DFT results

| Crystal | Case | Functional | Remark | Result |
|---|---|---|---|---|
| single-silanol-terminated (101) surface of α-cristobalite SiO2 with a hydroxyl density of 4.9 nm⁻² | etch step (*O)2SiF2 + PF5(g) → (*O)SiF3 + *OPF4 (PF5 breaking the Si-O back bond; once the site has reacted with 1 HF), 1.63 nm² surface cell | HSE06-D3(BJ)//r²SCAN+rVV10 | - | calculated gap of the thin slab with its surface states (before the step) 7.72 eV; highest occupied level of the slab (before the step, relative to vacuum) -9.16 eV; lowest unoccupied level of the slab (before the step, relative to vacuum) -1.44 eV; calculated gap of the thin slab with its surface states (at the transition state) 7.73 eV; calculated gap of the thin slab with its surface states (with the products adsorbed) 7.57 eV |
| (111) surface of silicon with every outermost atom terminated by a single fluorine atom | etch step (*Si)3SiF + H2O(g) → (*Si)3Si(OH) + HF(g) (H2O replacing F), 1.15 nm² surface cell | HSE06-D3(BJ)//r²SCAN+rVV10 | its k-points omit Γ, so the gap may be too wide | calculated gap of the thin slab with its surface states (before the step) 1.74 eV; highest occupied level of the slab (before the step, relative to vacuum) -7.18 eV; lowest unoccupied level of the slab (before the step, relative to vacuum) -5.44 eV; calculated gap of the thin slab with its surface states (at the transition state) 1.74 eV; calculated gap of the thin slab with its surface states (after the step, with any gaseous product gone) 1.73 eV; highest occupied level of the slab (after the step, with any gaseous product gone, relative to vacuum) -6.88 eV |
| amorphous Si3N4 with NH2 and NH surface densities of 4.3 and 4.3 nm⁻² | etch step (*N)SiF3 + HF(g) → *NH + SiF4(g) (HF breaking the last Si-N back bond; once the site has reacted with 2 HF; the site also has a dative bond to *NH2), attack on the 1.73 Å bond of Si, initially 1.61, 1.61 and 1.63 Å from its three F neighbours and 1.73 and 2.15 Å from its two N neighbours, 1.16 nm² slab cell | r²SCAN+rVV10 | one patch of a glass that a learned potential made; one site of one small amorphous model; the surface is metastable, as it has a lower form | calculated gap of the thin slab with its surface states (before the step) 3.96 eV |
| fluorinated monoclinic ZrO2(-111), with 18.0 F per nm² | etch step *ZrF4 + HCl(g) → *ZrF4-Cl + H (on 1 O) (HCl splitting its H-Cl bond), at a site with one Zr that starts bonded to O at 1.97, O at 1.99, O at 2.24, F at 2.02, F at 2.07, F at 2.16 and F at 2.36 Å, 1.33 nm² cell | HSE06-D3(BJ)//r²SCAN+rVV10 | the product is barely a minimum; the surface is metastable, as it has a lower form | calculated gap of the thin slab with its surface states (with the products adsorbed) 4.77 eV |
| (100) germanium with a 2×1 dimer reconstruction and every dimer atom singly H-terminated | etch step (*Ge)GeF3 + HF(g) + HF(g) → *GeH + GeF4(g) + HF(g) (HF breaking the last Ge-Ge back bond, with a second HF as the proton's relay; once the site has reacted with 2 HF), 1.28 nm² surface cell | HSE06-D3(BJ)//r²SCAN+rVV10 | its k-points omit Γ, so the gap may be too wide | calculated gap of the thin slab with its surface states (before the step) 1.85 eV; highest occupied level of the slab (before the step, relative to vacuum) -5.67 eV; lowest unoccupied level of the slab (before the step, relative to vacuum) -3.82 eV |